RPBE + defect scattering theory predicts that a Mg substitutional on Al (MgAl) in CuAl (C2/m, monoclinic) (the 4i Al site whose nearest neighbor is Cu at 2.50 Å, cell with β = 125°) (remark: not checked against measurements) has an isotropic average of the dilute-limit defect resistivity per at.% of 1.45 μΩ cm per at.%.
LAK on r2SCAN geometries gives an O atom (bonded to 3 In and 1 Zn at 1.99 to 2.23 Å) in amorphous In-Ga-Zn oxide (In:Ga:Zn = 1:1:4) (defect-free, quenched sample 1) (remark: such values missed their lab check; a learned potential made the glass) a C_Q(¹⁷O) of -2.05 MHz.
PBEsol on HSE06 geometries gives a vacancy of O next to a vacancy of O in monoclinic ZrO2 (P21/c) (charge +1, spin 1/2, on the O site with 4 Zr at a mean 2.21 Å and the O site with 3 Zr at a mean 2.09 Å, about C1 symmetry, nucleus: Zr with 7 O at 2.05 to 2.28 Å, 6.3 Å from the atom with the most spin) (remark: hardly checked against measurements for such a metal; much of the isotropic part may be the PAW potential's error; the isotropic part is numerically unsure by about 3 MHz; the orbital term is left out, and may be large; the isotropic part lacks core polarization) an isotropic hyperfine parameter a for zirconium-91 of -7.47 MHz.
LAK on r2SCAN geometries predicts that an O atom (bonded to 2 Ga and 1 Zn; 2.95 Å from the defect) at an O vacancy holding two H (charge 0; as two H on metals; the missing O was bonded to 2 Ga and 1 Zn; nearest metals Zn at 1.8 Å, Ga at 2.0 Å, Ga at 2.2 Å, In at 3.6 Å and Zn at 3.7 Å) in amorphous InGaZnO₄ cooled from the melt at 270 K/ps (remark: such values missed their lab check; a learned potential made the glass; includes a lasting rearrangement of the glass) has a C_Q(¹⁷O) of -4.81 MHz.